Q: What does transition-state theory on r²SCAN+rVV10 give for the reaction Ga-O + H2 → Ga-H + H-O of one molecule with one Ga-O bond in amorphous phase of InGaZnO4 (local geometry of one site picked for a low-energy final state: 1.84 Å bond from the attacked Ga (4 O ligands) to the leaving O (bound to 2 Ga and 1 Zn, angles to the bond 89° and 96°)) (remark: not checked against measurements; a learned potential made the glass; the search is unsure in glasses with a metal; reducing the cations instead may be far more favourable; leaves out any barrier to the bond's final parting; no tunnelling or back reaction)?
A: The log10(k/s⁻¹) at 400 °C, with the molecule already next to the bond is 8.8, the log10 of the number of reactions per bond per second at 400 °C when equilibrated with the gas at 1 bar is -5.5, the log10(k/s⁻¹) at 900 °C, with the molecule already next to the bond is 10.6 and the log10 of the number of reactions per bond per second at 900 °C when equilibrated with the gas at 1 bar is -0.3.

Q: What does r²SCAN ΔSCF on r²SCAN+rVV10 geometries give for a Cl atom (bonded to Ge; accepting an H bond from O; one of 2 alike) of intact adsorbed GeCl2 on α-cristobalite SiO2(101) slab with single (Q3) silanols at a coverage of 4.9 nm⁻² (areal coverage of 0.61 per square nanometer) (remark: its lab check passed, but had no case like this)?
A: The Cl 2p3/2 core-electron binding energy (CEBE) from the adsorbate-free substrate's vacuum level on a scale anchored to one measured line is 204.59 eV.